First-principles data

formula; case; method; remark; result
adsorbed Ni(CO)₄ on the Ni-terminated δ-phase Ni₂Si(100) slab (lattice parameters b < a < c) with a preadsorbed CH₃ coverage of 5.7 nm⁻²; 1.05 nm² cell; rev-vdW-DF2; "this method missed its lab check on clean surfaces; the layer rearranges into a higher form than its reference, and a lower one may exist; it may split as it lands"; adsorption energy (negative if bound) -1.35 eV
CH4 adsorbed on bare Ni(100); coverage 1.04 per nm², intact; rev-vdW-DF2; the same calculation in r2SCAN+rVV10 missed its lab check; adsorption energy (negative if bound) -0.13 eV
O3 adsorbed on Ge(111), with one H on each top Ge atom; coverage 0.80 per nm², intact; rev-vdW-DF2//r2SCAN+rVV10; "not checked against measurements; at best metastable, as a reacted form is lower in r2SCAN+rVV10"; adsorption energy (negative if bound) -0.77 eV
Hhfac adsorbed on Al/Cu-terminated θ-CuAl2(101); Hhfac: hexafluoroacetylacetone (enol); rev-vdW-DF2; this method missed its lab check; "adsorption energy (negative if bound) -1.86 eV; formation energy (against H2O(g), CH4(g), HF(g) and H2(g)) 7.89 eV"